Simulation summary

* α-cristobalite SiO2(101) slab terminated with F at an areal density of 4.9 nm⁻², etch step (*O)2SiF2 + ClF3(g) → (*O)SiF3 + *OClF2 (ClF3 breaking the Si-O back bond; once the site has reacted with 1 HF), simulation box with 1.63 nm² in-plane area: HSE06-D3(BJ)//r²SCAN+rVV10 with a ωB97M-V cluster correction (remark: not checked against measurements) adsorption energy E_ads before reaction (negative = exothermic) -0.27 eV
* bare Si(100), with buckled dimers (p(2×2)), etch step PF3(g) → F (on 1 Si) + PF2 (on 1 Si) (PF3 breaking its P-F bond), 1.18 nm² cell: rev-vdW-DF2//r²SCAN+rVV10 (remark: not checked against measurements) adsorption energy E_ads before reaction (negative = exothermic) -0.72 eV, product energy relative to the separated reactants -1.65 eV, ΔE_rxn (separated reactants → product, best site found) -1.59 eV
* Ge(100)-(2×1):H with one H per dimer atom, etch step (*Ge)2(*GeH)GeF + HCl(g) → (*Ge)2GeClF + *GeH2 (HCl breaking the Ge-Ge dimer bond), simulation box with 1.28 nm² in-plane area: HSE06-D3(BJ)//r²SCAN+rVV10 (remark: not checked against measurements) adsorption energy E_ads before reaction (negative = exothermic) -0.36 eV, product energy relative to the separated reactants -0.76 eV
* chlorine-passivated silicon (001) surface with 2×1 periodicity, reaction PH3(g) + Cl* → PH2* + HCl(g) (exchange with a surface group; the two bonds swap partners) at a surface Ge atom next to Ge, slab model with a 2.36 nm² lateral cell: rev-vdW-DF2//r²SCAN+rVV10 (remark: not checked against measurements) E_ads before reaction (negative = bound) -0.13 eV, energy of reaction between isolated reactants and isolated products 0.15 eV, product-complex energy relative to the separated reactants (products adsorbed, not yet desorbed) 0.46 eV
* amorphous Si3N4 slab bearing 4.3 NH2 and 4.3 NH per square nanometer of surface, etch step (*N)3Si(NH2) + H2O(g) → (*N)3Si(OH) + NH3(g) (H2O replacing NH2), at the silicon atom originally bound to nitrogen at 1.72, 1.75, 1.77 and 1.77 Å, with the 1.72 Å bond being cleaved, 1.16 nm² slab model: r²SCAN+rVV10 (remark: not checked against measurements; one patch of a glass that a learned potential made; one site of one small amorphous model; the surface is metastable, as it has a lower form) adsorption energy E_ads before reaction (negative = exothermic) -0.74 eV